{"formula": "CsLiCrO4 (cesium lithium chromium oxide)", "sg": "F-43m", "xc": "HSEsol", "calculated band gap [eV]": 4.14}
{"formula": "CdCu3O4 (cadmium copper oxide)", "sg": "Pm-3m", "xc": "PW91", "calculated band gap [eV]": 0.00}
{"formula": "PtPdTe4", "sg": "P21/c", "case": "+2.4% uniaxial strain along [001], other dimensions held", "xc": "LDA", "calculated band gap [eV]": 0.00}
{"formula": "InAu3O2", "sg": "Pmma", "xc": "rev-vdW-DF2", "calculated band gap [eV]": 0.00}